* NH₂/H-terminated AlN(101̄0) (one NH₂ on each surface Al, one H on each surface N), band of the antisymmetric Al-N stretch of NH bonded to three Al (2 modes per cell) at the reacting site after the step N-H* + N-Hf(NH2)3* → (N)2Hf(NH2)2* + NH3 (earlier: HfCl4 binds at N-H and loses Cl as HCl, then NH3 replaces the grafted group's Cl with NH2, releasing HCl (three times)), 0.9 nm² cell: DFT-PBEsol (remark: the product may have lower forms; less sure, as it couples to atoms that were held) intensity-weighted centroid of the harmonic frequencies 673 cm^-1
* a-SiO₂ terminated by OH at an areal density of 4.1 nm⁻², band of the C-C stretch of CH2 bonded to C and Si (mixed with the C-C stretch of CH3 bonded to C; one mode per cell) at the reacting site after the step O-H* + Si(nPr)Cl3 → O-Si(nPr)Cl2* + HCl, 1.5 nm² cell: r2SCAN+rVV10 (remark: one small patch, and a learned potential made the glass; the product may have lower forms) bond length averaged over the stretching bonds 1.535 Å, Cartesian force constant of the bonded pair projected onto the bond axis 16.3 eV/Å², proportion of the band due to the named motion 26 %
* gaseous SiF3(NiPr2), name: (diisopropylamino)trifluorosilane: G0W0@ωB97X-D3(BJ)//ωB97X-D3(BJ) (remark: not checked against measurements) binding energy of occupied level 21 counted down from the HOMO, degenerate levels counted once 20.4 eV, binding energy of occupied level 22 counted down from the HOMO, degenerate levels counted once 22.7 eV, binding energy of occupied level 23 counted down from the HOMO, degenerate levels counted once 23.9 eV, binding energy of occupied level 24 counted down from the HOMO, degenerate levels counted once 25.4 eV, binding energy of occupied level 25 counted down from the HOMO, degenerate levels counted once 28.4 eV, binding energy of occupied level 26 counted down from the HOMO, degenerate levels counted once 37.3 eV
* reaction Ti(CH3)2Cp2* → Ti(CH3)2(Cp)* + (Cp)* on Si-terminated C54-TiSi2(111) precovered with 5.5 I per nm², 1.82 nm² cell: harmonic transition-state theory on r2SCAN+rVV10//rev-vdW-DF2 (remark: the same calculation in rev-vdW-DF2 missed its lab check on clean surfaces' barriers; DFT didn't follow the whole path; may be too fast, as any rise to the separated fragments isn't counted) log10 of the reactive uptake coefficient at 300 °C, excluding site blocking by the layer -11.6
* diamond cubic silicon, platinum–gallium defect pair (PtSi–GaSi), charge 0, spin 1/2, about Cs symmetry, nucleus: Pt with 3 Si at 2.33 to 2.35 Å and 1 Ga at 2.50 Å, part of the defect and with the most spin: DD-PBE0 on HSE06 geometries (remark: transition-metal guests' couplings missed their lab check; much of the isotropic part may be the PAW potential's error; the orbital term is left out, and may be large) average of the three principal values of the ¹⁹⁵Pt hyperfine tensor -232 MHz
* wurtzite GaN (P63mc), Sc on Ga's site next to a vacancy of Ga, charge 0, spin 3/2, about Cs symmetry, nucleus: Sc with 4 N at 1.99 to 2.11 Å, part of the defect, 4.63 Å from the atom with the most spin: DD-PBE0 on HSE06 geometries spin-up minus spin-down electron count in the atom's Voronoi cell -0.001 electrons
* hydroxylated bixbyite In2O3(111), with 3.4 bridging OH per nm², C atom (in C2H6InO; bonded to 3 H and In) of the adsorbed product of the step O-InMe2* + H2O2 → O-InMe(OMe)* + H2O (earlier: InMe3 binds at O-H and loses Me as CH4), coverage 0.56 per nm²: r2SCAN ΔSCF on r2SCAN+rVV10 geometries (remark: not checked against measurements; the product may have lower forms) C 1s core-electron binding energy shift (ΔCEBE) from C attached to 3 H and one In in gaseous Me3In -0.62 eV, initial-state C 1s chemical shift relative to C bonded to 3 H and In in gaseous trimethylindium (InMe3) 0.31 eV, ΔEFS, final-state part of the C 1s CLS referenced to C bound to 3 H and In in gaseous In(CH3)3 -0.93 eV
* N on O's site near the interface of SiO2 on Si3N4, 0.3 Å into the amorphous SiO2 from interface 2, at a site bonded to 2 Si: DFT-HSE06 (remark: one site in one model) net spin magnetic moment in charge state 0 1 μB, N–Si bond length, the shortest bond of the N atom, in charge state 0 1.686 Å, IAO atomic charge of N for the defect in charge state 0 -0.79 e, largest atomic Hirshfeld spin population, on N, charge state 0 0.70 μB
* ordered In₀.₂₅Al₀.₇₅P (P4̄3m, cubic), substitutional platinum impurity at the aluminum site (PtAl), an ordered alloy: DD-RSH-CAM highest thermodynamically stable charge state 1 e, minimum stable charge q_min -2 e
* wurtzite AlN co-doped with Zn (16.7% of cation sites) and Zr (16.7% of cation sites), (0001) film at +3% biaxial strain, one quasi-random Al32Zn8Zr8N48 cell, uniform polarization reversal through the layered hexagonal structure: DFT (LDA) (remark: the same calculation in r2SCAN+rVV10 missed its lab check; real films switch at far lower fields) forward-switching intrinsic Ec, from the steepest gradient of the energy–polarization path 13.9 MV/cm, intrinsic coercive field from max. dE/dP along the path, backward switching 13.4 MV/cm
* the first intermediate in the aqueous cleavage of the Si-O bond of SiF-O at a bridgehead of the cage Si(OSiH2O)3SiH (a cluster model of SiO2) by HF, 3 further explicit waters, etchant at 1 mol/L, associative path; at this point: adduct: ωB97M-V/SMD//B3LYP-D4 Wiberg bond order between the central Si and the leaving O 0.67, q_IAO(central Si) 1.95 e, intrinsic atomic orbital (IAO) charge of the departing oxygen -1.02 e
* C54 TiSi₂(001)/bcc Ta(110) coincidence interface with W at a substitutional Si site, substituting on the most compressed Si site, one solute atom per 1.18 nm², matched at 6:15 surface cells, rotated by 10.7°, Ta strained by 1.6% and 0.2%, with a the shortest axis and c the longest: DFT-r2SCAN (remark: not checked against measurements; an idealized interface, with no sites tried inside the Ta) segregation energy relative to a substitutional site in bulk TiSi₂ (negative = favorable segregation) -0.96 eV
* clean Mo(110), C atom (bonded to O and 3 C; C-O 1.44 Å, C-C 1.53 Å; one of 3 alike) of intact adsorbed Hf(OtBu)4, coverage 0.65 per nm²: RPBE ΔSCF on r2SCAN+rVV10 geometries (remark: not checked against measurements) core-level C 1s binding-energy shift (relative to C bonded to O and 3 C in gaseous Hf(OtBu)4, after adding the adsorbate-free surface's work function) -0.43 eV
* SiH₃Cl adsorbate on Si-terminated NbSi₂(101̄2) bearing 6.5 Br atoms nm⁻², 1.53 nm² cell: r2SCAN+rVV10//rev-vdW-DF2 (remark: a rough estimate, and no saddle; the path's top lies elsewhere) energy required to push the molecule through the adsorbed layer, relative to the gas 0.52 eV
* palladium monosilicide (PdSi) (Pnma, orthorhombic), free-standing (100) slab, 0.84 nm thick,, 12 atomic layers, both faces Si-terminated and cut 0.97 Å above the next Pd layer: DFT-r2SCAN (remark: not checked against measurements) energy per atom relative to the bulk crystal at 0 K 0.361 eV per atom, excess energy per unit nominal surface area at 0 K 1.64 J/m^2
* polar Pca2₁ Hf₀.₅Zr₀.₅O₂ with cation-site fractions of 3.12% Mg and 6.25% Ta, stress-free, one quasi-random Zr15Hf14Ta2MgO64 cell, single domain, axis 1 the long one and 3 along the polarization as counted from fluorite: r2SCAN+rVV10 (remark: not checked against measurements) stiffness coefficient C11 380 GPa, stiffness coefficient C22 397 GPa, stiffness coefficient C33 386 GPa, stiffness coefficient C23 127 GPa, stiffness coefficient C13 109 GPa, stiffness coefficient C12 146 GPa
* non-crystalline HfF₄, ligand transfer F* + AlH(CH3)2 → H* + AlF(CH3)2, which hands H to a top Hf atom (originally bonded to 6 F), 1.39 nm² cell: rev-vdW-DF2//r2SCAN+rVV10 (remark: r2SCAN+rVV10 missed its lab check on barriers; a lower path may exist; one site of one small amorphous model; the barrier may be largely the molecule's release from another site) intrinsic activation energy (relative to the adsorbed reactant) 1.12 eV, transition-state energy vs. reactants at infinite separation -0.54 eV, reverse barrier from the adsorbed products 0.65 eV, maximum energy climb along the path through desorption, from any state to a later one 2.06 eV
* gaseous Cu(hfac)2, name: bis(hexafluoroacetylacetonato)copper: G0W0@ωB97X-D3(BJ)//ωB97X-D3(BJ) (remark: not checked against measurements) binding energy of occupied level 43 counted down from the HOMO, degenerate levels counted once 19.6 eV, binding energy of occupied level 44 counted down from the HOMO, degenerate levels counted once 20.7 eV, binding energy of occupied level 45 counted down from the HOMO, degenerate levels counted once 21.4 eV, binding energy of occupied level 46 counted down from the HOMO, degenerate levels counted once 22.4 eV, binding energy of occupied level 47 counted down from the HOMO, degenerate levels counted once 24.1 eV, binding energy of occupied level 48 counted down from the HOMO, degenerate levels counted once 25.0 eV
* amorphous In-Ga-Zn oxide (In:Ga:Zn = 2:1:2), metal atom (of those within 4 Å) whose 1s level changes most at interstitial H (charge +1): LAK on r2SCAN geometries (remark: such values missed their lab check; a learned potential made the glass; some sites aren't minima in HSE06; some sites include a lasting rearrangement of the glass) mean absolute ⁶⁷Zn quadrupolar coupling constant C_Q over 14 sites where that atom is Zn 22.2 MHz, unsigned ⁶⁷Zn QCC (C_Q), min. over 14 Zn sites 12.0 MHz, ⁶⁷Zn NMR quadrupolar coupling magnitude abs(C_Q), highest of 14 Zn sites 31.5 MHz, spread (1 s.d.) in the absolute value of the nuclear quadrupole coupling constant C_Q of ⁶⁷Zn among 14 sites where the atom is zinc 5.8 MHz
* (0001) surface of β-Si₃N₄ with NH₂ and NH coverages of 6.0 and 6.0 nm⁻², surface N atom (bonded to H and Si, and to Si of the adsorbate; accepting an H bond from N, donating an H bond to N; level with the adsorbate-free surface's top heavy atom) beside the adsorbed product of the step N-SiH2(NHtBu)* + NH2 → N-SiH(NH2)(NHtBu)* + H (earlier: SiH2(NHtBu)2 binds at N-H and loses NHtBu as tBuNH2), coverage 0.67 per nm²: PBEsol ΔSCF on r2SCAN+rVV10 geometries (remark: its lab check passed, but had no case like this; the product may have lower forms) N 1s core ionization energy (relative to the vacuum level of the surface with no adsorbate, calibrated using one experimental peak) 401.28 eV, N 1s relative binding energy (substrate line set to zero) 0.73 eV
* molybdenum mononitride (MoN) (Pnma, orthorhombic), In impurity, rich limits set by the pure elements or spontaneous vacancies, ignoring other compounds: DFT-r2SCAN (remark: not checked against measurements; the perfect host can distort, which makes this less sure; this route is in doubt) equilibrium activation energy for diffusion by the interstitial mechanism, relative to its most stable site (Mo-rich limit) 10.72 eV, equilibrium activation energy for diffusion by the interstitial mechanism, relative to its most stable site (N-rich limit) 11.75 eV
* gallium arsenide (GaAs) (F4̄3m, cubic), in shear on (111) along [1-10], other stresses relaxed: RPBE (remark: the same calculation in r2SCAN missed its lab check) ideal shear strength (first maximum of the true stress) 6.06 GPa
* HfZrO4 (Pc), C on O's site next to Y on Zr's site, polar orthorhombic phase, Hf and Zr in alternate (001) planes, charge -1, at a 4-fold site of O, C1 symmetry, atom: the defect's C, with 1 O, 2 Hf, 1 Zr and 1 Y as neighbours: DFT-r2SCAN Einstein wavenumber ν̃_E in the stiffest direction with the remaining atoms held fixed 807 cm^-1, second-highest vibrational wavenumber from the single-atom partial Hessian (all other atoms frozen) 586 cm^-1, Einstein wavenumber along the softest principal axis (all other atoms fixed) 535 cm^-1
* complex of one arsenic vacancy and 2 hydrogen atoms near the interface of Al₂O₃ on the cation-terminated In₀.₅Ga₀.₅As(001) surface, 2.0 Å into the In0.5Ga0.5As from interface 1, the upper cation-terminated (001) face of In0.5Ga0.5As against Al2O3: DFT-HSE06 (remark: one site in one model; the passivant doesn't stay bonded at the defect; its depth differs with its charge; this method missed its lab check) isotropic hyperfine coupling constant A_iso of the 115In nucleus with the most spin density, charge state +4 5778.9 MHz